DFT results

Crystal  Space group  System  Theory  Remark  Result
detachment of acac from BH2 in BH2OC(CH3)(CHC(CH3)(O))* on Rh(111), with both fragments remaining adsorbed  -  acac: acetylacetonate  RPBE//rev-vdW-DF2  the reactant is unbound in this method, so this means little  activation barrier from the adsorbed reactant 0.57 eV
surface reaction SiF2I2* → SiFI2* + F* on the Si-terminated IrSi(011) surface (axes b < a < c)  -  -  optB88-vdW//rev-vdW-DF2  not checked against measurements  reaction energy (each species adsorbed separately) -1.57 eV
N on O's site in amorphous In-Zn oxide (In:Zn = 1:5)  -  at an O site originally bonded to Zn at 1.98 Å, Zn at 2.01 Å, In at 2.16 Å, In at 2.23 Å  r2SCAN meta-GGA  a learned potential made the glass; not checked against measurements, and a related check on crystals missed; a single hole may be bound too weakly; one site in one model  transition level below conduction band (+1/0) 0.75 eV; transition level below conduction band (0/-1) 0.38 eV; transition level above valence band (+1/0) 0.12 eV; transition level above valence band (0/-1) 0.50 eV
single aluminum atom substituted into the copper lattice 5.4 Å beneath the (100) face  -  -  RPBE on rescaled rev-vdW-DF2 geometries  the same calculation in rev-vdW-DF2 missed its lab check on pure metals  substitution energy (Al taken from solid Al, Cu returned to solid Cu) -0.69 eV
AlN  P6_3mc  wurtzite, (11-20)[0001] shear, all other stress components relaxed  DFT (PBEsol)  past the first instability in r2SCAN  true shear stress (at 28% shear strain) 24.2 GPa; true shear stress (at 29.8% shear strain) 23.8 GPa; true shear stress (at 31.5% shear strain) 21.7 GPa
ZnGaInO4  P2/m  hydrogen interstitial complexed with a native oxygen interstitial (H(i)–O(i)), row-ordered Ga/Zn, charge state +1, at the O site coordinated to 1 Ga (1.94 Å) and 3 In (2.21–2.23 Å)  r2SCAN meta-GGA  -  Bader charge of O (mean over 2 atoms 1.1 Å from the defect's centre) -0.71 e; Bader charge of O (one atom 1.7 Å from the defect's centre) -1.33 e; Bader charge of Ga (one atom 1.8 Å from the defect's centre) 1.94 e; Bader charge of In (one atom 2.6 Å from the defect's centre) 1.93 e; Bader charge of O (one atom 2.7 Å from the defect's centre) -1.30 e; Bader charge of O (one atom 2.8 Å from the defect's centre) -1.29 e
T-phase (P42/nmc) HfO2 (100) film with 5 layers of metal ions and vacuum on both sides  -  hkl relative to a 3.6 Å × 3.6 Å × 5.2 Å cell, unpassivated  r²SCAN+rVV10  not checked against measurements  mean bond length in cation layer 1 (counted from the surface, mean of both faces) 2.112 Å; mean bond length in cation layer 2 (counted from the surface, mean of both faces) 2.164 Å; mean bond length in cation layer 3 (counted from the surface, mean of both faces) 2.121 Å
amorphous Al2O3 with 7.2 OH per 100 Å² of surface  -  reaction O-H* + Mo(MeCp)(CO)2(NO) → O-Mo(CO)2(NO)* + MeCpH (Mo(MeCp)(CO)2(NO) = dicarbonyl(methylcyclopentadienyl)(nitrosyl)molybdenum) at a full inhibitor layer of (dimethylamino)trimethylsilane (bound by SiMe3(NMe2) + H* → SiC3H9* + C2H7N; 2.7 per nm²), 1.11 nm² surface unit cell  rev-vdW-DF2//r²SCAN+rVV10  not checked against measurements; from a constrained structure, not a true saddle; one patch of a glass that a learned potential made; the slab has a lower form  transition-state energy (relative to the separated reactants) 1.94 eV; activation barrier (from the adsorbed state) 2.59 eV; shift of the transition-state energy by the inhibitor (inhibited less uninhibited surface, each at its best site) 1.64 eV
the reaction MoO2(C2H5)Br* → MoO2(C2H4)Br* + H* on Mo(110)  -  -  harmonic transition-state theory on rev-vdW-DF2  this method missed its lab check on barriers  log10 of the forward rate constant in s⁻¹ (200 °C) 8.0; log10 of the forward rate constant in s⁻¹ (300 °C) 8.8; log10 of the forward rate constant in s⁻¹ (400 °C) 9.4; log10 of the backward rate constant in s⁻¹ (300 °C, per site at unit coverages) 2.7
SiC  P6_3mc  inversion domain boundary of the type IDB* on (10-10)  r2SCAN meta-GGA  not checked against measurements  fault energy 466 mJ/m²
a 5-atom Ir cluster on graphene  -  lowest form found, unreacted with the surface  rev-vdW-DF2  the same calculation in r2SCAN+rVV10 missed its lab check  binding energy per atom against isolated adatoms (positive if bound) 2.75 eV; energy to detach one atom as an isolated adatom 3.58 eV; energy per atom relative to the bulk metal 3.44 eV; binding energy per atom against free atoms (positive if bound) 4.27 eV; energy to split into adsorbed clusters of 3 and 2 atoms 4.07 eV
HfSiO4  I4_1/amd  substitutional indium on the silicon site (InSi)  r2SCAN meta-GGA  this charge state isn't settled  local moment on the In atom (charge +2, in its PAW sphere) 0.00 μB